SevenNet-0 (machine-learned potential) run on Li2UTe3 (#12) finished: shear modulus (Hill average) = 13.62 GPa, Young's modulus (Hill average) = 35.09 GPa, Poisson's ratio (Hill average) = 0.288, longitudinal speed of sound in a polycrystal = 2.689 km/s, transverse speed of sound in a polycrystal = 1.468 km/s, elastic Debye temperature = 160.9 K
r2SCAN meta-GGA run on BaCoZnAl (R3m) finished: density of states within about 0.2 eV of the Fermi level = 0.758 states/eV per atom, mean Fermi velocity = 3.366 10⁵ m/s
GGA-PBEsol run on VAu2 (P6/mmm), on the lattice of NbAu2 (remark: doubtful: a missing or small moment may come from starting with too little spin, or none) finished: elastic constant C13 = 48.61 GPa, elastic constant C33 = 312.9 GPa, elastic constant C44 = 19.75 GPa, largest spin moment on one atom = 0.000 μB
r²SCAN+rVV10 run on BiTaO4 (#13) finished: hole mass (harmonic mean over directions) = 0.858 m_e
MGGAC run on CrPt6Cu (#225), at 6 GPa finished: density of states within about 0.2 eV of the Fermi level = 1.075 states/eV per atom, spin polarisation near the Fermi level = 11.01 %, largest spin moment on one atom = 3.295 μB
PET-OMat-S+D3(BJ) (machine-learned potential) run on Y2ScAlN4 (#12) finished: shear modulus (Hill average) = 112.5 GPa, Young's modulus (Hill average) = 280.4 GPa, Poisson's ratio (Hill average) = 0.246, longitudinal speed of sound in a polycrystal = 7.979 km/s, transverse speed of sound in a polycrystal = 4.632 km/s, elastic Debye temperature = 666.6 K
DFT-LDA run on AuTlCl4 (#12) finished: electron effective mass = 0.95 m_e
AM05 run on LiLuO2 (#141), +1.5% biaxial strain in the (110) plane, other dimensions held finished: theoretical band gap = 3.91 eV